Simulation summary

When Ca8As5Br (space group No. 82) is calculated with r²SCAN+rVV10, the enthalpy of formation is -1.52 eV/atom.
When Ba3IrO6 (space group C2/m) is calculated with r2SCAN, the enthalpy of formation is -2.23 eV/atom.
We ran r2SCAN on NbAuGaAl (space group No. 47) and found that its enthalpy of formation is -0.38 eV/atom.
When FeNi12Ga3 (space group No. 123) is calculated with r2SCAN, the enthalpy of formation is -0.24 eV/atom.
When ThPuBr6 (space group R-3) is calculated with r²SCAN+U, the enthalpy of formation is -1.93 eV/atom.
When Bi5In2O12 (space group No. 12) is calculated with r2SCAN, the enthalpy of formation is -1.27 eV/atom.
We ran r2SCAN on CaIrSn (space group No. 62) and found that its enthalpy of formation is -0.64 eV/atom.
When Rb2Co3AcF12 (space group R-3) is calculated with r²SCAN+U, the enthalpy of formation is -2.95 eV/atom.
When PdCuAl2 (space group Fm-3m) is calculated with r2SCAN, the enthalpy of formation is -0.57 eV/atom.
We ran r2SCAN on MnZr2S4 (space group No. 12) and found that its enthalpy of formation is -1.62 eV/atom.
When Sr2Pd6GaGe (space group No. 12) is calculated with r2SCAN, the enthalpy of formation is -0.64 eV/atom.
We ran r2SCAN on half-Heusler MgPtSn and found that its enthalpy of formation is -0.73 eV/atom.
When CaRh6Ge4 (space group No. 187) is calculated with r2SCAN, the enthalpy of formation is -0.70 eV/atom.
We ran r2SCAN on SrMg9Au2 (space group No. 141) and found that its enthalpy of formation is -0.31 eV/atom.
We ran r²SCAN+rVV10 on BaLaGaSe4 (space group No. 11) and found that its enthalpy of formation is -1.81 eV/atom.
We ran r2SCAN on ZnGaAl2 (space group No. 194) and found that its enthalpy of formation is 0.06 eV/atom.